Simulation summary

DFT-r2SCAN predicts that an O atom (bonded to 2 In, 1 Ga and 1 Zn; 3.13 Å from the defect) at an O vacancy (charge +2; the missing O was bonded to 2 In and 1 Zn; nearest metals In at 2.2 Å, Zn at 2.3 Å, In at 2.4 Å, Ga at 3.2 Å and In at 3.5 Å) in low-density amorphous structure of InGaZnO4 at 4.75 grams per cubic centimetre (remark: such values missed their lab check; a learned potential made the glass; includes a lasting rearrangement of the glass) has a C_Q(¹⁷O) of 3.28 MHz and an EFG asymmetry parameter η of 0.36.